Simulation summary

Within PBEsol on r2SCAN geometries, vacancy-mediated migration of Pt in Mo3Si (No. 223) (substitutional on the Mo site, paired with V_Mo) (remark: not checked against measurements) is found to have an E_b(solute–vacancy), with E_b > 0 for attraction of 1.27 eV.